Computed values

Calculations on an H atom (of a hydroxyl; nearest O at 0.967 and 2.26 Å; its O has Ga at 1.84 Å (which has 4 O), In at 2.20 Å (6 O)) at interstitial H (charge -1; as a hydroxyl; nearest metals Ga at 2.5 Å, Zn at 2.7 Å, In at 2.7 Å, Zn at 3.1 Å and In at 3.2 Å) in In-Ga-Zn oxide (amorphous, 4:1:1 metal atomic ratio) with LAK on r2SCAN geometries (remark: such values missed their lab check, which had only other elements; a learned potential made the glass; it may ionize in a larger cell; metals trap two of the electrons, and in HSE06 such forms are almost never as stable as charge +1) yield a ²H quadrupolar coupling constant (C_Q) of 0.295 MHz and an electric-field-gradient (EFG) asymmetry η of 0.06.
Calculations on the reaction N(surface) + H2O(g) + 1/2 H2(g) → O(surface) + NH3(g) on initially pristine TiN (100), with 11.2 N per nm² replaced by O (surface area of 0.71 nm² per cell) with r2SCAN+rVV10 (remark: not checked against measurements; the slab may be too thin) yield an average ΔE of reaction over the coverage range from zero to the present coverage of -0.18 eV and an average reaction energy from 8.4 per nm² to this coverage of 0.13 eV.
With r2SCAN with half a core hole, we obtain for an O atom (of a hydroxyl; neighbours Ga at 1.90 Å (which has 5 O), Ga at 2.01 Å (6 O); H at 0.969 Å; 0.97 Å from the defect) at interstitial H (charge +1; as a hydroxyl; nearest metals Ga at 2.3 Å, Ga at 2.6 Å, Ga at 2.7 Å, Ga at 2.8 Å and Ga at 2.9 Å) in amorphous Ga2O3 (1 eV broadening, energy scale calibrated to ZnO's measured peak) (remark: not checked against measurements; a learned potential made the glass; includes a lasting rearrangement of the glass) an oxygen K-edge photoabsorption cross section at peak 1 of 2 of 1.42 Mb and a cross section at the 2nd of 2 maxima in the O K-edge NEXAFS of 0.98 Mb.
With ωB97X-D3(BJ), we obtain for the gas-phase abstraction Ru(cymene)(chd) + H → Ru(cyclo[C(C(CH3)2)CHCHC(CH3)CHCH])(chd) + H2 (chd: 1,3-cyclohexadiene, cymene: p-cymene) a ΔS‡(298 K, 1 bar) relative to separated reactants on the doublet surface of -96.3 J/(mol K) and a zero-point energy correction to the activation enthalpy from separated reactants (doublet pathway) of -7.0 kJ mol⁻¹.